DFT results

D019 Ir3Mo, point defect Ag_Ir, 1/18 substitution
functional: DFT (LDA)
remark: doubtful: it includes the strain energy of another functional's geometry
substitution energy E_sub: 2.13 eV

NiAs-type titanium monoselenide [P6_3/mmc], point defect Cu_Ti, 1/18 substitution
functional: DFT (r2SCAN)
substitution energy E_sub: 1.81 eV

Ba2Ge3Mg6 [P31m], point defect Sn_Ge, 1/9 substitution
functional: DFT-PBEsol
substitution energy E_sub: -0.02 eV

C2NSe3Zr6 [C2/m], point defect P_Se (site 1 of 2), 1/9 substitution
functional: hybrid DFT (HSE06)
substitution energy E_sub: 0.17 eV

BiPd5Se2, point defect Sb_Bi in a sheet, 1/4 substitution
functional: DFT (r2SCAN)
substitution energy E_sub: -0.58 eV

Ga2GeO5 [Pnnm], C substituting for Ga (5-fold site), 1 in 8
functional: hybrid DFT (HSE06)
remark: doubtful: it includes the strain energy of another functional's geometry
substitution energy E_sub: 6.30 eV

anti-CdI2-type dititanium oxide, point defect Bi_Ti, 1/18 substitution
functional: DFT (r2SCAN)
substitution energy E_sub: 3.87 eV

AgCd2InS4 [I-42m], point defect Ti_In, 1/5 substitution
functional: r2SCAN+rVV10
substitution energy E_sub: -1.21 eV

HfTeH2 [R3m], Sb substituting for Te, 1 in 16
functional: rev-vdW-DF2
remark: doubtful: it includes the strain energy of another functional's geometry
substitution energy E_sub: 1.41 eV

K3NO3 [I4cm], point defect S_O (6-fold site), 1/12 substitution
functional: DFT (LDA)
remark: doubtful: it includes the strain energy of another functional's geometry
substitution energy E_sub: 1.06 eV

La3Pd2Ni7 [C2/m], Au substituting for Pd, 1 in 6
functional: PET-OMat-S (machine-learned potential)
substitution energy E_sub: 0.07 eV

Al5CoNi3Pt [P4mm], point defect Ga_Al (site 5 of 5), 1/20 substitution
functional: rev-vdW-DF2
remark: doubtful: it includes the strain energy of another functional's geometry
substitution energy E_sub: 0.63 eV

ordered TaW0.5Mo0.5 [Fm-3m], vanadium dopant on a Mo site, 1/8 substitution
functional: optB88-vdW
remark: doubtful: it includes the strain energy of another functional's geometry
substitution energy E_sub: 0.36 eV

stannite-type CZTSe, point defect B_Sn, 1/4 substitution
functional: hybrid DFT (HSE06)
remark: doubtful: it includes the strain energy of another functional's geometry
substitution energy E_sub: 1.92 eV

AuMg2Rh [Fm-3m], point defect Cu_Rh, 1/8 substitution
functional: DFT-PBEsol
substitution energy E_sub: 0.69 eV

Ge4Zr5 [P6_3/mcm], point defect Ti_Zr (7-fold site), 1/20 substitution
functional: vdW-DF3-opt2
remark: doubtful: it includes the strain energy of another functional's geometry
substitution energy E_sub: 0.57 eV

B6ScV2 [P6/mmm], point defect Mn_V, 1/12 substitution
functional: DFT (r2SCAN)
remark: doubtful: the cells may be in different spin or electronic states, so their differences needn't come from the stated change
substitution energy E_sub: 1.22 eV

Pt3Al [I4/mcm], Ru substituting for Al, 1 in 8
functional: DFT-PBEsol
substitution energy E_sub: 3.81 eV

ordered BaIn2.5Al1.5 [C222], point defect Sn_Al (5-fold site), 1/9 substitution
functional: r2SCAN+SOC
remark: doubtful: it includes the strain energy of another functional's geometry
substitution energy E_sub: -0.11 eV

Zn2GeSiP4 [I-4], B substituting for Si, 1 in 4
functional: hybrid DFT (HSE06)
remark: doubtful: it includes the strain energy of another functional's geometry
substitution energy E_sub: 1.73 eV

CHfN2Ti2 [P-3m1], point defect P_N (site 3 of 3), 1/16 substitution
functional: hybrid DFT (HSE06)
substitution energy E_sub: 4.20 eV

Cu2HgS4Si [Pmn2_1], point defect Te_Hg, 1/4 substitution
functional: AM05
remark: doubtful: it includes the strain energy of another functional's geometry
substitution energy E_sub: 2.29 eV

AsGa3In4P6 [R3m], point defect Si_P (site 1 of 6), 1/18 substitution
functional: PET-OMat-S+D3(BJ) (machine-learned potential)
substitution energy E_sub: 1.19 eV

CaPdY2 [P4/mmm], point defect Sc_Y, 1/16 substitution
functional: SevenNet-0 (machine-learned potential)
substitution energy E_sub: 0.05 eV